Simulation summary

According to r²SCAN, the (101) face of CePd2Si2 (cerium palladium silicide) (I4/mmm, #139) has an E_vac − E_F of 2.64 eV.

According to r²SCAN, the (130) face of Hf4GaN2 (hafnium gallium nitride) (Cmcm, #63) has an E_vac − E_F of 3.75 eV.